{"formula": "hydroxylated low-cristobalite SiO2(101) with 4.9 non-geminal silanols per nm²", "case": "etch step (*O)2SiF2 + HF(g) + NH3(g) → (*O)SiF3 + *OH + NH3(g) (HF breaking the Si-O back bond, with NH3 as the proton's relay; once the site has reacted with 1 HF), 1.63 nm^2 surface supercell", "xc": "rev-vdW-DF2//r²SCAN+rVV10", "remark": "not checked against measurements", "net reaction energy including product desorption, relative to the separated reactants [eV]": -0.31, "ΔE (separated reactants → separated products, best site) [eV]": -0.44, "reaction energy to the adsorbed products, referenced to the separated reactants, excluding desorption [eV]": -1.04, "product desorption energy [eV]": 0.74}
{"formula": "the reaction MoBr4* + SiH3* → MoBr3* + SiH3Br* on Mo/Si-terminated tetragonal MoSi2(110)", "xc": "optB88-vdW//rev-vdW-DF2", "remark": "this method puts whole depositions too far uphill", "ΔE_rxn (species adsorbed separately) [eV]": 0.48}